{"formula": "pyrite-type O2Zn", "case": "substitutional Re on the Zn site (ReZn), 1 out of 8", "xc": "WC", "net spin magnetisation per cell [μB]": 7, "largest atomic spin magnetic moment [μB]": 0.714}
{"formula": "GdKS2", "sg": "R-3m, no. 166", "case": "substitutional N on the S site (NS), 12.5% N-doped", "xc": "PBEsol", "net spin magnetisation per cell [μB]": 27, "largest atomic spin magnetic moment [μB]": 6.921}
{"formula": "O8TiVW2", "sg": "Pmm2, no. 25", "case": "neutral vacant W site (Va_W) (site 2 of 2), 24-atom supercell", "xc": "HSE06", "net spin magnetisation per cell [μB]": 4, "largest atomic spin magnetic moment [μB]": 0.784}
{"formula": "Cs2F7Pa", "sg": "C2/c, no. 15", "case": "neutral interstitial H (H_i), 40-atom supercell", "xc": "PBEsol", "net spin magnetisation per cell [μB]": 1}
{"formula": "chalcopyrite ZnSiP2", "sg": "I-42d", "case": "Rh substituting for Si, 12.5% Rh", "xc": "PBEsol+SOC", "remark": "doubtful: the moment doesn't fit the electron count, so bands are partly filled on this k-mesh", "net spin magnetisation per cell [μB]": 0.751, "largest atomic spin magnetic moment [μB]": 0.220, "highest atom-resolved orbital moment m_L in absolute value [μB]": 0.009}
{"formula": "CuN2P", "sg": "I-42d, no. 122", "case": "substitutional Ni on the Cu site (NiCu), 1 out of 16", "xc": "r2SCAN", "net spin magnetisation per cell [μB]": 1, "largest atomic spin magnetic moment [μB]": 0.886}
{"formula": "tetragonal perovskite HfO3Sr", "case": "substitutional Re on the Hf site (ReHf), 1 out of 8", "xc": "r2SCAN+rVV10", "net spin magnetisation per cell [μB]": 3, "largest atomic spin magnetic moment [μB]": 1.679}
{"formula": "BaO3", "sg": "Aea2", "case": "P substituting for O (5-fold site), 8.33% P", "xc": "TASK", "net spin magnetisation per cell [μB]": 1, "largest atomic spin magnetic moment [μB]": 0.251}